Calculated properties

Q: What does HSE06 give for BaSrCaPbSe₄ (P1)?
A: The mean atomic volume is 31 Å3/atom.